1. Al2Th2C3 (Pnnm): r²SCAN ε_2^inter(3 eV) 16, ε_2^inter(5 eV) 9.0
2. TiPt2Cu2 (C2/m): r²SCAN ε_2^inter(0.5 eV) 25, ε_2^inter(0.75 eV) 19, ε_2^inter(1 eV) 23, ε_2^inter(1.25 eV) 25, ε_2^inter(1.5 eV) 30, ε_2^inter(2 eV) 28
3. AlCu (P4/mmm): r²SCAN ε_2^inter(0.5 eV) 33, ε_2^inter(0.75 eV) 56, ε_2^inter(1 eV) 56, ε_2^inter(1.25 eV) 52, ε_2^inter(1.5 eV) 45, ε_2^inter(2 eV) 27
4. Ga2Cu2ScY (P-3m1): r²SCAN ε_2^inter(0.5 eV) 27, ε_2^inter(0.75 eV) 37, ε_2^inter(1 eV) 44, ε_2^inter(1.25 eV) 29, ε_2^inter(1.5 eV) 22, ε_2^inter(2 eV) 12
5. Nb2V4W3 (P-3m1): r²SCAN ε_2^inter(3 eV) 21, ε_2^inter(5 eV) 19
6. AlTi5Sb3 (P6_3/mcm): r²SCAN ε_2^inter(0.5 eV) 65, ε_2^inter(0.75 eV) 59, ε_2^inter(1 eV) 42, ε_2^inter(1.25 eV) 31, ε_2^inter(1.5 eV) 22, ε_2^inter(2 eV) 17
7. MnH2Te2 (C2/m): r2SCAN+rVV10 ε_2^inter(0.5 eV) 17, ε_2^inter(0.75 eV) 5.9, ε_2^inter(1 eV) 11, ε_2^inter(1.25 eV) 12, ε_2^inter(1.5 eV) 7.1, ε_2^inter(2 eV) 7.6
8. Ga6PdIrBa2 (R-3m): r²SCAN ε_2^inter(3 eV) 14, ε_2^inter(5 eV) 6.0
9. Zr6Sb2As (Amm2): r²SCAN ε_2^inter(3 eV) 10, ε_2^inter(5 eV) 7.2
10. Ga9Ir2Ba (P6/mmm): r²SCAN ε_2^inter(3 eV) 18, ε_2^inter(5 eV) 7.9
11. Y2TiRh5B2 (P4/mbm): r²SCAN ε_2^inter(3 eV) 18, ε_2^inter(5 eV) 11
12. MgIn2Sn5 (Imm2): r²SCAN ε_2^inter(3 eV) 7.8, ε_2^inter(5 eV) 1.6
13. RuNb6Ta (I4/mmm): r²SCAN ε_2^inter(0.5 eV) 112, ε_2^inter(0.75 eV) 85, ε_2^inter(1 eV) 55, ε_2^inter(1.25 eV) 39, ε_2^inter(1.5 eV) 35, ε_2^inter(2 eV) 29
14. Y3Pd12Bi (P4/mmm): r²SCAN ε_2^inter(3 eV) 20, ε_2^inter(5 eV) 9.0
15. Ga2ZnRuLa (P4/mmm): r²SCAN ε_2^inter(0.5 eV) 6.5, ε_2^inter(0.75 eV) 11, ε_2^inter(1 eV) 14, ε_2^inter(1.25 eV) 14, ε_2^inter(1.5 eV) 13, ε_2^inter(2 eV) 13
16. AgMg3Ba2Ge4 (P-4m2): r²SCAN ε_2^inter(3 eV) 17, ε_2^inter(5 eV) 5.7
17. LaPd2In2 (P21/m): r²SCAN ε_2^inter(0.5 eV) 73, ε_2^inter(0.75 eV) 55, ε_2^inter(1 eV) 38, ε_2^inter(1.25 eV) 28, ε_2^inter(1.5 eV) 20, ε_2^inter(2 eV) 13
18. BiGa3 (Pm-3m): r²SCAN ε_2^inter(3 eV) 14, ε_2^inter(5 eV) 2.2
19. La5P4F (I4): r2SCAN+rVV10 ε_2^inter(3 eV) 6.7, ε_2^inter(5 eV) 6.0
20. RhVO4 (Cmmm): r²SCAN ε_2^inter(3 eV) 6.1, ε_2^inter(5 eV) 5.9
21. In3ZnCa4 (P4/mmm): r²SCAN ε_2^inter(3 eV) 7.4, ε_2^inter(5 eV) 4.3
22. Ru5Zr2MgSi2 (P4/mbm): r²SCAN ε_2^inter(0.5 eV) 62, ε_2^inter(0.75 eV) 24, ε_2^inter(1 eV) 19, ε_2^inter(1.25 eV) 16, ε_2^inter(1.5 eV) 22, ε_2^inter(2 eV) 22
23. Fe3Al (I4/mmm): r²SCAN ε_2^inter(0.5 eV) 37, ε_2^inter(0.75 eV) 20, ε_2^inter(1 eV) 17, ε_2^inter(1.25 eV) 19, ε_2^inter(1.5 eV) 15, ε_2^inter(2 eV) 19
24. YTiP2 (R-3m): r²SCAN ε_2^inter(0.5 eV) 35, ε_2^inter(0.75 eV) 14, ε_2^inter(1 eV) 12, ε_2^inter(1.25 eV) 11, ε_2^inter(1.5 eV) 11, ε_2^inter(2 eV) 12
25. Pd8Ge2S (C2/m): r²SCAN ε_2^inter(3 eV) 13, ε_2^inter(5 eV) 6.4
26. SnInZr4C2 (P-6m2): r²SCAN ε_2^inter(0.5 eV) 29, ε_2^inter(0.75 eV) 25, ε_2^inter(1 eV) 35, ε_2^inter(1.25 eV) 29, ε_2^inter(1.5 eV) 20, ε_2^inter(2 eV) 17
27. Mg3HfRh4 (R-3m): r²SCAN ε_2^inter(0.5 eV) 26, ε_2^inter(0.75 eV) 45, ε_2^inter(1 eV) 23, ε_2^inter(1.25 eV) 18, ε_2^inter(1.5 eV) 22, ε_2^inter(2 eV) 15
28. CuPtSc2 (Fm-3m): r²SCAN ε_2^inter(3 eV) 4.3, ε_2^inter(5 eV) 11
29. Mo4V3Nb4 (C2/m): r²SCAN ε_2^inter(3 eV) 20, ε_2^inter(5 eV) 16
30. In6Mg5Y (Immm): r²SCAN ε_2^inter(0.5 eV) 109, ε_2^inter(0.75 eV) 69, ε_2^inter(1 eV) 52, ε_2^inter(1.25 eV) 44, ε_2^inter(1.5 eV) 30, ε_2^inter(2 eV) 21
31. AlCu3Mg2 (P6_3/mmc): r²SCAN ε_2^inter(3 eV) 10, ε_2^inter(5 eV) 4.5
32. Ga3Al (Imm2): r²SCAN ε_2^inter(3 eV) 2.7, ε_2^inter(5 eV) 0.74